Calculated properties

With PBEsol+DMFT, we obtain for Ta substituting for Mo in MoNi7 (Fm-3m) (1 in 4) a largest paramagnetic-state d-shell local moment at long times of 0.420 Bohr magnetons and a largest instantaneous d-shell moment m$_{inst}$ of 1.797 Bohr magnetons.
With hybrid DFT (HSE06), we obtain for a hexagonal SnCuZr(11$\bar{2}$0) slab (P6$_3$mc) (8.8 Å thin film) (remark: doubtful: it includes the strain energy of another functional's geometry) a surface energy γ of 1.52 J m⁻².
With DFT (r2SCAN), we obtain for a tetragonal MgBa$_8$(110) slab (I4/mmm) (10.1 Å thin film) a surface energy γ of 0.36 J m⁻².
With DFT (r2SCAN), we obtain for a hexagonal AlGa$_3$Ag(10$\bar{1}$0) slab (P6$_3$mc) (10.2 Å thin film) an electron work function of 4.20 eV.